Calculated properties

compound, case, functional, remark, result
"clean c-TaN(100), distorted", "reaction [C6H5N]H* + Hf(NMe2)4 → [C6H5N]Hf(NMe2)3* + HNMe2 (Hf(NMe2)4 = tetrakis(dimethylamido)hafnium) at a full inhibitor layer of aniline (bound by aniline → C6H6N* + ½ H2; 3.9 per nm²), 1.54 nm² cell", rev-vdW-DF2//r2SCAN+rVV10, "not checked against measurements; from a constrained structure, not a true saddle; its electronic state is in doubt; the ideal slab's distortion is peculiar to this cell", "transition-state level, with the zero of energy at the separated reactants 3.96 eV; reaction barrier from the adsorbed state 4.61 eV"
α-cristobalite SiO2(101) with 4.9 single silanols per nm², "reaction O-[C3H9Si]* + MoCl5 → O-MoCl4* + [C3H9Si]Cl at a full inhibitor layer of (dimethylamino)trimethylsilane (bound by SiMe3(NMe2) + H* → SiC3H9* + C2H7N; 2.5 per nm²), less one molecule per cell,, 1.63 nm² cell, gas at 10 Pa", transition-state theory on HSE06-D3(BJ)//r2SCAN+rVV10, not checked against measurements; an unconfirmed saddle; with estimated vibrations, "log10(r_net / s⁻¹) per site at 250 °C, competing reactions neglected -20.8; log10(r_net / s⁻¹) per site at 400 °C, competing reactions neglected -16.6; log10(r_net / s⁻¹) per site at 550 °C, competing reactions neglected -13.9"
pristine NiAl(110), "(cyclopentadienyl)tris(dimethylamido)hafnium adsorbed, 0.92 nm² cell", r2SCAN+rVV10, crowded by its periodic images, "change in the cell's dipole moment on adsorption (positive if its positive end points outward) 0.78 e Å; ΔΦ -1.54 eV; zero-point correction to the adsorption energy, ΔE_ZPE 0.19 eV; molar entropy of adsorption (harmonic) at 250 °C and 1 bar -295 J/(mol K)"
amorphous HfO2 film surface with an areal OH density of 6.7/nm², "reaction Hf(NMe2)4 → HfC8H24N4(H)* (in which the surface's O-H bond parts, with what it took from the surface in brackets; Hf(NMe2)4 = tetrakis(dimethylamido)hafnium) at a full inhibitor layer of butanoic acid (bound by nPrCOOH + OH* → C4H7O2* + H2O; 5.0 per nm²), less one molecule per cell,, 1.19 nm² cell, gas at 10 Pa", transition-state theory on HSE06-D3(BJ)//r2SCAN+rVV10, "not checked against measurements; a product has no bond to the surface, and might desorb; one patch of a glass that a learned potential made; the product can fall back, so it assumes a further step that takes 1 s; with estimated vibrations", "log10(r_net / s⁻¹) per site at 150 °C, competing reactions neglected -23.7; log10(r_net / s⁻¹) per site at 250 °C, competing reactions neglected -23.2; log10(r_net / s⁻¹) per site at 350 °C, competing reactions neglected -22.8"
pristine W(110), "WF6 adsorbed on a full inhibitor layer of acetylacetone (enol) (bound by Hacac → C5H7O2* + ½ H2; 2.7 per nm²), less one molecule per cell,, 1.48 nm² cell, gas at 10 Pa", transition-state theory on optB88-vdW//r2SCAN+rVV10, not checked against measurements; with estimated vibrations, "lg θeq for molecular adsorption at 400 °C, with no reactions considered 0.0"
"β-Si3N4(0001) with 6.0 OH and 6.0 NH per nm², carrying the product of O-H* + Ru(cymene)(chd) → O-Ru(cymene)(chd·H)*", "reaction Ru(cymene)(chd·H)* + H2 → RuH(cymene)* + chd·H2, 1.50 nm² cell", HSE06-D3(BJ)//r2SCAN+rVV10, not checked against measurements; a lower path may exist; the saddle may be that of another motion; the slab has a lower form, "reaction barrier from the adsorbed state 0.56 eV; transition-state level, with the zero of energy at the separated reactants 0.45 eV"
bare TiN(100), "reaction Mo(cht)(CO)3 → Mo(cht)(CO)2* + CO* (Mo(cht)(CO)3 = tricarbonyl(cycloheptatriene)molybdenum) at a full inhibitor layer of 3-hexyne (bound by hexyne → C6H9* + ½ H2; 2.8 per nm²), 1.78 nm² cell", r2SCAN+rVV10, not checked against measurements, reaction energy from the separated reactants to the adsorbed products 0.84 eV
"ZnO(0001) (wurtzite, hydroxylated, bridging OH 5.6/nm²)", "reaction [C6H6N]* + MoCl5 → Cl* + [C6H6N]MoCl4 at a full inhibitor layer of aniline (bound by aniline + OH* → C6H6N* + H2O; 4.9 per nm²), less one molecule per cell,, 1.44 nm² cell, gas at 10 Pa", transition-state theory on rev-vdW-DF2//r2SCAN+rVV10, "not checked against measurements; from a constrained structure, not a true saddle; in the adsorbed product the ligand only bridges to the surface; its electronic state is in doubt; other bonds change too; the polar slab has an unscreened field; the reference layer relaxed to a lower form; with estimated vibrations", log10 of the reverse rate constant in s⁻¹ at 400 °C -5.3
"amorphous WO3 with 4.1 OH per nm² (a model of tungsten's native oxide), carrying the product of O-H* + Ru(dmbd)(CO)3 → O-Ru(CO)3(dmbd·H)*", "reaction Ru(CO)3(dmbd·H)* + H2 → RuH(CO)3(dmbd·H)* + H* (with that H on an atom that held the fragment), 1.46 nm² cell, gas at 10 Pa", transition-state theory on r2SCAN+rVV10, "not checked against measurements; a by-product's leaving isn't counted; a product has no bond to the surface, and might desorb; an unconfirmed saddle; one patch of a glass that a learned potential made; other bonds change too; the product can fall back, so it assumes a further step that takes 1 s; with estimated vibrations", "log10(r_net / s⁻¹) per site at 150 °C, competing reactions neglected -10.8; log10(r_net / s⁻¹) per site at 250 °C, competing reactions neglected -10.3; log10(r_net / s⁻¹) per site at 350 °C, competing reactions neglected -10.3; log10(r_net / s⁻¹) per site at 450 °C, competing reactions neglected -10.3"
"Si(100)-(2×1), with one Cl on each dimer atom", "reaction MoCl5 → MoCl4(Cl)* + Cl* (in which the surface's Si-Cl bond parts, with what it took from the surface in brackets), 1.18 nm² cell, gas at 10 Pa", transition-state theory on rev-vdW-DF2//r2SCAN+rVV10, "this method missed its lab check on sticking probabilities; the product can fall back, so it assumes a further step that takes 1 s", "log10(r_net / s⁻¹) per site at 150 °C, competing reactions neglected -10.1; log10(r_net / s⁻¹) per site at 250 °C, competing reactions neglected -10.6; log10(r_net / s⁻¹) per site at 350 °C, competing reactions neglected -10.9; log10(r_net / s⁻¹) per site at 450 °C, competing reactions neglected -11.2"
bare Co(0001), "HfCl4 adsorbed on a full inhibitor layer of butylphosphonic acid (bound by BuPO3H2 → PC4H10O3* + ½ H2; 5.4 per nm²), less one molecule per cell,, 1.47 nm² cell", r2SCAN+rVV10, not checked against measurements, molecular ΔE_ads (negative for binding) -0.45 eV
pristine Pt(111), "reaction Ru(EtCp)(NC4H4) → C11H12NRu* + H* (by C-H scission; Ru(EtCp)(NC4H4) = (ethylcyclopentadienyl)(pyrrolyl)ruthenium), 1.07 nm² cell, gas at 10 Pa", transition-state theory on optB88-vdW//r2SCAN+rVV10, "r2SCAN+rVV10 missed its lab check on sticking probabilities; a lower, reacted state exists; its electronic state is in doubt", "log10(r_net / s⁻¹) per site at 150 °C, competing reactions neglected 4.2; log10(r_net / s⁻¹) per site at 250 °C, competing reactions neglected 4.2; log10(r_net / s⁻¹) per site at 350 °C, competing reactions neglected 4.1; log10(r_net / s⁻¹) per site at 450 °C, competing reactions neglected 4.1"
"AlN(0001), with NH2 on three in four of the top Al atoms and NH3 on the rest, carrying the product of Mo(cht)(CO)3 → Mo(cht)(CO)2* + CO", "reaction Mo(cht)(CO)2* + H2 → MoH(CO)2(cht·H)* (and then MoC9H10O2 leaves to the gas), 1.00 nm² cell, gas at 10 Pa", transition-state theory on r2SCAN+rVV10, not checked against measurements; an upper limit; the polar slab has an unscreened field, "log10(r_net / s⁻¹) per site at 150 °C, competing reactions neglected -14.3; log10(r_net / s⁻¹) per site at 250 °C, competing reactions neglected -10.9; log10(r_net / s⁻¹) per site at 350 °C, competing reactions neglected -8.5; log10(r_net / s⁻¹) per site at 450 °C, competing reactions neglected -6.8"
pristine Cu(111), "reaction C8H17S* + H2 → OctSH + H* at a full inhibitor layer of 1-octanethiol (bound by OctSH → C8H17S* + ½ H2; 6.1 per nm²), 1.48 nm² cell", r2SCAN+rVV10, this method missed its lab check on layers' densities and losses, "reaction energy from the separated reactants to the adsorbed products 0.74 eV; ΔE_rxn (separated reactants → separated products) 2.40 eV; ΔE, separated reactants → separated products, annealed surface 2.12 eV; desorption energy E_des of the gas-phase product 1.66 eV"
pristine Ru(0001), "reaction [C6H6N]* + CoCp2 → C5H5* + [C6H6N]Co(C5H5)* (CoCp2 = bis(cyclopentadienyl)cobalt) at a full inhibitor layer of aniline (bound by aniline → C6H6N* + ½ H2; 1.9 per nm²), 1.57 nm² cell", optB88-vdW//r2SCAN+rVV10, not checked against measurements, "transition-state level, with the zero of energy at the separated reactants -0.35 eV; reaction barrier from the adsorbed state 0.78 eV; reaction energy from the separated reactants to the adsorbed products -0.80 eV"
amorphous MoO3 with 4.1 OH per nm² (a model of molybdenum's native oxide), "reaction O-H* + MoO2Cl2 → O-MoO2Cl* + HCl at a full inhibitor layer of bis(dimethylamino)dimethylsilane (bound by SiMe2(NMe2)2 + H* → SiC4H12N* + C2H7N; 2.0 per nm²), less one molecule per cell,, 1.46 nm² cell, gas at 10 Pa", transition-state theory on r2SCAN+rVV10, not checked against measurements; one patch of a glass that a learned potential made; with estimated vibrations, "Arrhenius activation energy Ea with the adsorbed state as initial state, T = 400 °C 0.35 eV; log10 of the first-order pre-exponential factor for reaction of the adsorbed species in s⁻¹ at 400 °C 12.0; log10[k(400 °C)/s⁻¹] for the adsorbed precursor state reacting 9.4; log10 of the reverse rate constant in s⁻¹ at 400 °C 10.1; log10 of the reaction probability per surface collision at 400 °C -2.4"